First-principles data

2H-aluminum nitride, Sr incorporated on the Al sublattice (SrAl), charge +2, spin 3/2, about Cs symmetry, nucleus: N with 4 Al at 1.87 to 1.89 Å, 2.78 Å from the atom with the most spin; PBEsol on HSE06 geometries (remark: the ground state is unsure); ¹⁴N isotropic hyperfine coupling constant: 0.84 MHz; nitrogen-14 anisotropic hyperfine parameter (A∥ − a)/2: 1.58 MHz; ¹⁴N nuclear quadrupole coupling constant: 0.42 MHz; net unpaired spin inside the atomic Voronoi polyhedron: 0.090 electrons
c-boron nitride, Mg incorporated on the B sublattice neighboring interstitial H (Mg_B–H_i), charge -1, spin 1/2, about C3v symmetry, nucleus: N with 4 B at 1.54 to 1.61 Å, 1.83 Å from the atom with the most spin, mean of 3 alike; hybrid DFT (HSE06) (remark: this charge is never the stable one); ¹⁴N isotropic hyperfine coupling constant: 23.9 MHz; nitrogen-14 anisotropic hyperfine parameter (A∥ − a)/2: 3.06 MHz; ¹⁴N nuclear quadrupole coupling constant: 0.24 MHz; EFG asymmetry parameter η: 0.41; net unpaired spin inside the atomic Voronoi polyhedron: 0.053 electrons; s-projected spin magnetization within the atom's PAW sphere: 0.008 electrons
wurtzite gallium nitride (P63mc, hexagonal), Fe incorporated on the Ga sublattice neighboring a native N interstitial (Fe_Ga–N_i), charge 0, spin 2, about Cs symmetry, nucleus: N with 1 N at 1.31 Å, 1 Fe at 1.77 Å and 1 Ga at 1.86 Å, part of the defect, 1.77 Å from the atom with the most spin; PBEsol on HSE06 geometries; ¹⁴N isotropic hyperfine coupling constant: 1.73 MHz; nitrogen-14 anisotropic hyperfine parameter (A∥ − a)/2: 4.47 MHz; ¹⁴N nuclear quadrupole coupling constant: -2.94 MHz; net unpaired spin inside the atomic Voronoi polyhedron: 0.287 electrons
beta-silicon nitride, Hf incorporated on the Si sublattice neighboring a Si antisite on the N site (HfSi–SiN), charge -2, spin 1/2, on the N site with 3 Si at a mean 1.74 Å, about C1 symmetry, nucleus: N with 3 Si at 1.70 to 1.83 Å, 2.73 Å from the atom with the most spin; DD-PBE0 on HSE06 geometries; ¹⁴N isotropic hyperfine coupling constant: 2.56 MHz; nitrogen-14 anisotropic hyperfine parameter (A∥ − a)/2: 1.42 MHz; ¹⁴N nuclear quadrupole coupling constant: -2.30 MHz; net unpaired spin inside the atomic Voronoi polyhedron: 0.027 electrons